Compound	Case	Functional	Remark	Thermochemical onset at 0 K [eV]
gas-phase ion-pair formation e⁻ + Me2NNH2 → NMe2⁺ (rearranged) + NH2⁻ + e⁻	parent molecule: 1,1-dimethylhydrazine	B2GP-PLYP-D3(BJ)//ωB97X-D3(BJ)	not checked against measurements	7.58
gas-phase dissociative ionization e⁻ + InH(NMe2)2 → InH(NMe2) + NMe2⁺ (rearranged) + 2 e⁻	-	B2GP-PLYP-D3(BJ)//ωB97X-D3(BJ)	not checked against measurements	8.24
the gas-phase dissociative ionization e⁻ + WF5(SMe) → WF5 + SMe⁺ (rearranged) + 2 e⁻	-	B2GP-PLYP-D3(BJ)//ωB97X-D3(BJ)	not checked against measurements	10.39
the gas-phase dissociative electron attachment e⁻ + BMe2(NC4H8) → BMe(NC4H8)⁻ + CH3	ligand: pyrrolidino	ωB97M-V//ωB97X-D3(BJ)	not checked against measurements	4.55
gas-phase ion-pair process e⁻ + Fe(CO)4(PF3) → Fe(CO)4⁺ + PF3⁻ + e⁻	-	ωB97M-V//ωB97X-D3(BJ)	not checked against measurements; far from the other functionals; the double hybrid and the other functionals disagree; a ground state's spin is unsure	8.73
gas-phase dissociative ionization e⁻ + PdF(acac) → Pd(acac) + F⁺ + 2 e⁻	acac: acetylacetonato	PBE0-D3(BJ)//ωB97X-D3(BJ)	not checked against measurements	20.89
gas-phase ion-pair formation e⁻ + Ti(NCO)(NMe2)3 → Ti(NCO)(NMe2)2⁻ + NMe2⁺ (rearranged) + e⁻	-	B2GP-PLYP-D3(BJ)//ωB97X-D3(BJ)	not checked against measurements	8.83
gas-phase dissociative electron attachment e⁻ + ZrCl3(dmae) → ZrCl3⁻ + dmae	dmae: 2-dimethylaminoethoxo	PBE0-D3(BJ)//ωB97X-D3(BJ)	not checked against measurements; a ground state's spin is unsure	4.04
gas-phase dissociative ionization e⁻ + Cu(acac)(C2Me2) → Cu(C2Me2)⁺ + acac + 2 e⁻	C2Me2: 2-butyne, acac: acetylacetonato	r2SCAN-D4//ωB97X-D3(BJ)	not checked against measurements	10.66
gas-phase dipolar dissociation e⁻ + TaF5(NH3) → TaF5⁻ + NH3⁺ + e⁻	-	CCSD(T)//ωB97X-D3(BJ)	not checked against measurements	10.31
reaction GaCl2(NiPr2)(g) + e⁻ → GaCl2⁻(g) + NiPr2(g)	-	PBE0-D3(BJ)//ωB97X-D3(BJ)	not checked against measurements	0.02
gas-phase dissociative ionization e⁻ + Zr(NMe2) → Zr + NMe2⁺ (rearranged) + 2 e⁻	-	ωB97M-V//ωB97X-D3(BJ)	not checked against measurements; a ground state's spin is unsure; an atom's spin-orbit lowering may be too small	9.18
gas-phase dissociative electron attachment e⁻ + BH(tBu)2 → BH(tBu) + tBu⁻	-	B2GP-PLYP-D3(BJ)//ωB97X-D3(BJ)	not checked against measurements	4.03
gas-phase dissociative electron attachment e⁻ + MgCpCl → MgCp + Cl⁻	-	ωB97M-V//ωB97X-D3(BJ)	not checked against measurements	1.40
the gas-phase dissociative ionization e⁻ + AuCl(PMe3) → Au(PMe3) + Cl⁺ + 2 e⁻	-	CCSD(T)//ωB97X-D3(BJ)	not checked against measurements	17.52
gas-phase dissociative electron attachment e⁻ + Mg(OH)(hfac) → Mg(hfac) + OH⁻	hfac: hexafluoroacetylacetonato	B2GP-PLYP-D3(BJ)//ωB97X-D3(BJ)	not checked against measurements	3.06
gas-phase ion-pair formation e⁻ + Hf(NMe2)3(SMe) → Hf(NMe2)2(SMe)⁺ + NMe2⁻ + e⁻	-	r2SCAN-D4//ωB97X-D3(BJ)	not checked against measurements	9.12
gas-phase dissociative ionization e⁻ + Pt(CO)2(NMe3) → Pt(CO)(NMe3) + CO⁺ + 2 e⁻	-	PBE0-D3(BJ)//ωB97X-D3(BJ)	not checked against measurements	14.80
gas-phase dissociative electron attachment e⁻ + S(NHMe)(NEtMe) → S(NEtMe)⁻ + NHMe	-	PBE0-D3(BJ)//ωB97X-D3(BJ)	not checked against measurements	1.08
gas-phase dissociative electron attachment e⁻ + SnEt4 → SnEt3 + C2H5⁻	-	CCSD(T)//ωB97X-D3(BJ)	not checked against measurements	3.04
gas-phase ion-pair formation e⁻ + NiH(dmamp) → Ni(dmamp)⁺ + H⁻ + e⁻	dmamp: 1-dimethylamino-2-methyl-2-propoxo	B2GP-PLYP-D3(BJ)//ωB97X-D3(BJ)	not checked against measurements	8.61
gas-phase ion-pair formation e⁻ + PH(NEt2)2 → PH(NEt2)⁻ + NEt2⁺ (rearranged) + e⁻	-	B2GP-PLYP-D3(BJ)//ωB97X-D3(BJ)	not checked against measurements	7.18
gas-phase dissociative ionization e⁻ + W(CO)4(py) → W(CO)4⁺ + pyridine + 2 e⁻	py: pyridine	ωB97M-V//ωB97X-D3(BJ)	not checked against measurements; far from the other functionals	9.55
gas-phase dissociative ionization e⁻ + AsMe2(NEt2) → AsMe2 + NEt2⁺ (rearranged) + 2 e⁻	-	ωB97M-V//ωB97X-D3(BJ)	not checked against measurements	7.45